Within PBEsol, Ta₅Nb₅Mn₂ [Pmm2, no. 25] (ordering with Pmm2 symmetry, 41% of pairs unlike) is found to have an average volume per atom of 16 Å3/atom.